Formula & Symmetry & Method & Total magnetic moment per atom [μB per atom] \\
\hline
intermetallic YCoNi2Ga4 & R-3m & r²SCAN & 0.0 \\
rubidium protactinium uranium nitride Rb3Pa2UN6 & C2/m & r²SCAN & 0.1 \\
rubidium rhodium neptunium sulfide Rb2Rh2NpS6 & C2/m & r²SCAN & 0.0 \\
Fe4Ru8GaSi3 & R-3m & r²SCAN & 1.0 \\
sodium iron aluminum oxide Na4FeAl3O8 & P1 & r²SCAN+U & 0.3 \\
indium protactinium bromide In3PaBr7 & Cm & r²SCAN+rVV10 & 0.1 \\
intermetallic Ti2IrPt & P4/mmm & r²SCAN & 0.0 \\
intermetallic CrCoRu & P2_1/m & r²SCAN & 0.1 \\
NpBr3F & Ima2 & r²SCAN+rVV10 & 0.6 \\
Ni2CoV3(PO4)6 & P1 & r²SCAN+U & 0.1 \\
intermetallic Zr3FeAl3Sn2 & P-62m & r²SCAN & 0.0 \\
ZrNi9Al2 & P4/mmm & r²SCAN & 0.1 \\
TiVPd & P4/nmm & r²SCAN & 0.0 \\
Hf2TiCo2Pd2As4 & Pm & r²SCAN & 0.1 \\
intermetallic CrNi4Pt7 & P-1 & r²SCAN & 0.2 \\
intermetallic ZrCrAl & Amm2 & r²SCAN & 0.3 \\
Cu2CoO4 & Fd-3m & r²SCAN+U & 0.1 \\
strontium cerium plutonium nitride SrCePuN3 & P2_1/m & r²SCAN & 0.8 \\
cesium rubidium plutonium chloride CsRb2PuCl5 & Immm & r²SCAN+rVV10 & 0.7 \\
copper cadmium vanadium oxide CuCd2V2O8 & P-1 & r²SCAN+U & 0.0 \\
intermetallic NiCu & P4/nmm & r²SCAN & 0.3 \\
plutonium magnesium nickel arsenide PuMgNi2As2 & P-3m1 & r²SCAN & 0.0 \\
magnesium titanium selenide MgTi4Se8 & C2/m & r²SCAN & 0.2 \\
mercury technetium fluoride Hg2TcF6 & P-1 & r²SCAN & 0.0 \\